formula, system, functional, mean distance to the nearest neighbour [Å], height between the outermost atoms [Å], shortest distance from Sn to its first shell of neighbours [Å], longest distance from Sn to its first shell of neighbours [Å]
SnSTe, "two-dimensional structure, +1% in-plane biaxial strain", DFT (PBE), 2.738, 10.41, 2.615, 2.960